Computed values

Formula & Space group & Theory & Remark & Result \\
\hline
NaScSe2 & R-3m & HSE & - & E$_{form}$ -1.79 eV/atom \\
rutile CrO$_{2}$ & - & r²SCAN, for the best-conducting or the mean polarisation & above a zero of ε1 at 0.79 eV that is too damped to count & first plasmon energy E$_{p}$ (best-conducting or mean polarisation) 10.26 eV \\
PbY3Mn4Te20 & Pmm2 & r²SCAN+rVV10 & - & atomic volume 31.6 Å³ per atom \\
Al$_{4}$As$_{2}$LiNi & R-3m & r²SCAN & - & magnetization M 0.00 Bohr magnetons per atom \\
Al$_{2}$Cs$_{2}$OSe$_{3}$ & P-1 & r²SCAN & - & atomic volume 32.3 Å³ per atom \\
N$_{2}$ScTi & R-3m & r²SCAN & - & charge-current spin polarization P$_{j}$ (majority spin positive) 0.00 %; minimum plasma frequency over all directions 5.59 eV; ω$_{p}$ (maximum over directions) 5.74 eV; resistivity–MFP product 9.9 10⁻¹⁶ Ω m²; (ρλ)_min (best transport axis) 9.9 10⁻¹⁶ Ω m²; (ρλ)_max (worst axis) 9.9 10⁻¹⁶ Ω m² \\
NbSiTaTe$_{4}$ & P2$_{1}$/c & r²SCAN+rVV10 & - & lattice thermal conductivity κ$_{a}$ at 300 K from r2SCAN BTE calculations 18.37 W m⁻¹ K⁻¹; b-axis lattice thermal conductivity at 300 K from the Boltzmann transport equation with r2SCAN 17.87 W m⁻¹ K⁻¹; κ$_{L}$ along c at 300 K (r2SCAN-BTE) 2.96 W m⁻¹ K⁻¹; κ-weighted median phonon MFP (r2SCAN, BTE, 300 K) 119.5 nm; average lattice thermal conductivity κ$_{L}$ at 300 K without isotope scattering (Boltzmann transport equation, r2SCAN) 12.85 W m⁻¹ K⁻¹; proportion of heat-carrying phonon scattering due to four-phonon interactions in an r2SCAN BTE calculation at 300 K 2.0 % \\
HfLaO$_{6}$Ta & P312 & r²SCANh & - & atomic volume 14.3 Å³ per atom \\